{"formula": "bare amorphous InGaZnO4", "case": "Zn atom (bonded to 2 C, and to O and Zn of the surface) of intact adsorbed ZnEt2, coverage 0.86 per nm²", "xc": "PBEsol ΔSCF on r2SCAN+rVV10 geometries", "remark": "its lab check passed, but had no case like this; one small patch, and a learned potential made the glass; at best metastable, as a reacted form is lower", "Zn 2p3/2 CLS relative to the substrate component [eV]": 0.82}